DFT results

- Mn2P (P4/nmm): HSE06 (remark: not the ground state; doubtful; without LO-TO splitting) top zone-centre optical mode 290 1/cm
- Hf2ZrS4Se2 (P3m1): vdW-DF-C09 computed E_g (direct) 1.216 eV
- ordered Y2Se1.5S1.5 (Pmc21): TM computed E_g (direct) 0.828 eV
- CaPtAl3 (I4mm): vdW-DF3-opt1 average volume per atom 19.6 Å^3/atom
- VMoN (Imma): r2SCAN+SOC average volume per atom 11.2 Å^3/atom
- Al2B3P4Sb (R3m): HSE06 electron effective mass m* 0.37 m_0
- BaRh2Sn2 (I4/mmm): HSE06 average volume per atom 24.1 Å^3/atom
- MgZn5CdS7 (Cm): MACE-MPA-0 (machine-learned potential) (remark: without LO-TO splitting) top zone-centre optical mode 349 1/cm
- NaCd2InSe2S2 (Fmm2): PBEsol (remark: doubtful) mean electronic dielectric constant ε_∞ 6.043, mean long-wavelength refractive index 2.458
- LaCu2BiO2Se2 (P4mm), +1.5% biaxial strain in the (100) plane, other dimensions held: PBEsol (remark: doubtful: the gap is so narrow that the bands may be crossed or inverted) computed E_g (direct) 0.107 eV
- Ga2Al3O8 (C2/m): r²SCAN DOS near E_F (about ±0.4 eV) 0.382 states/eV per atom
- MgAg2SiSe4 (Pmn21): DD-r2SCANH computed E_g (direct) 2.394 eV
- LiCuH (P4/mmm): r2SCAN+SOC E_form 0.06 eV per atom
- MoNiGa (I4mm): PBEsol directionally averaged resistivity–mean free path product 9.479 10⁻¹⁶ Ω m², basal-plane ρλ 8.399 10⁻¹⁶ Ω m², (ρλ)_c 12.76 10⁻¹⁶ Ω m², ν_H 0.338, longitudinal wave speed c_L in a polycrystal 5.714 km s⁻¹, isotropic aggregate V_S 2.829 km s⁻¹
- ScAgS2 (P-421m): PBEsol E_form -1.25 eV per atom
- MgAs2O6 (C2/m): r²SCAN computed E_g (direct) 3.549 eV
- Au2InGaO4 (P-6m2): PBEsol E_form -1.07 eV per atom
- Fr2AgAsCl6 (Fm-3m): r²SCAN E_form -1.40 eV per atom
- Cu5Al (F-43m), fixed Cu5Sn cell: MS-B86bl DOS near E_F (about ±0.2 eV) 0.435 states/eV per atom
- AgGa7 (Fm-3m): HSE12 DOS near E_F (about ±0.2 eV) 0.254 states/eV per atom
- Se4O9 (R-3), biaxially strained by -3% in the (0001) plane: DD-PBE0 computed E_g (direct) 3.615 eV
- MgZrNi2 (Fm-3m), +0.75% shear deformation between [001] and [110]: HSE06 computed E_gap 0.00 eV
- CsHO (Cmc21): r²SCAN average volume per atom 18.5 Å^3/atom
- MnInSn (I4mm): PBEsol mass per unit volume 7.814 g/cm^3, mean nearest-neighbour distance 2.846 Å, cell parameter a 3.146 Å, c 12.39 Å, mean bond length between the In site and its 14 nearest neighbours 3.265 Å
- BaSrCa2Zn (P4/mmm): rMS-RPBEl average volume per atom 47.5 Å^3/atom
- Sr2ZnSbBi (Pmmn): optB88-vdW (remark: doubtful: it includes the strain energy of another functional's geometry) E_form -0.89 eV per atom
- HgMg4STe4 (R3m): HSEsol computed E_gap 1.38 eV
- Cs2Hg3Pb2S8 (P-1): HSE12s average volume per atom 32.0 Å^3/atom
- ordered Cd0.25Zn0.75Se (R3m): r²SCAN (remark: doubtful) c-axis lattice thermal conductivity at 300 K 5.019 W/m·K
- LaSi5 (Immm): vdW-DF-cx (remark: doubtful: it includes the strain energy of another functional's geometry) E_form -0.25 eV per atom
- CaMgS2 (P4/mmm), biaxially strained by +3.6% in the (001) plane: HSE06+BSE n at 589 nm including e–h interaction 2.597
- NaBiHf2O6 (R3), +3% strain applied along the [11-20] axis: HSE06+BSE n at 589 nm including e–h interaction 2.332